Calculated properties

| Formula | Space group | Case | Method | Theoretical band gap [eV] | measured |
|---|---|---|---|---|---|
| ZnK₂MgH₄F₂ | I4/mmm | - | B3LYP | 2.46 | - |
| PtK₂S₂ | Cmc2₁ | at 1 GPa | evGW0@r2SCAN | 2.98 | - |
| TiPS | Immm | - | PBEsol+DMFT | 0.00 | - |
| AgCu | P63/mmc | - | DFT (PBEsol) | 0.00 | - |
| Cu₃K₂RbCl₆ | C2/m | - | r2SCAN meta-GGA | 3.42 | - |
| OsSc₂Zn₃ | P4/mmm | at the lattice parameters of Mg₃Sc₂Os | HSE06 hybrid DFT | 0.00 | - |
| Cd₃Be₂Te₅ | I4̄m2 | - | DD-r2SCANH+SOC | 2.25 | - |
| AlRhF6 | R-3 | +1.5% uniaxial strain along [1-100] | HSE06 hybrid DFT | 4.34 | - |
| Cs2Pb2I2Cl3Br | Amm2 | - | r2SCAN meta-GGA | 2.09 | - |
| PbSnMg₂PAs₃ | P1 | - | PBEsol0 | 1.43 | - |
| Ca₂SrTeSe₂ | Cm | - | optB88-vdW | 1.79 | - |
| NiAs₂ | C2/c | - | LAK | 0.60 | NiAs2 (β, rammelsbergite, marcasite type, Pnnm): band gap 0.05 eV (ceramic, thermal gap, approximate, from data at 400-500 K, resistivity vs temperature) |
| Cu₂NbTi | P4/mmm | at the lattice parameters of TiNbZn₂ | r2SCAN-L | 0.00 | - |
| La₄O₂TeS₃ | Cm | - | HSE06 hybrid DFT | 1.66 | - |
| TiIn₂ZnO₆ | R3 | -4.5% uniaxial strain parallel to [0001] | SCAN+rVV10 | 2.73 | - |
| NbF₄ | I4/mmm | +1% uniaxial strain parallel to [100] | HSE06 hybrid DFT | 0.00 | - |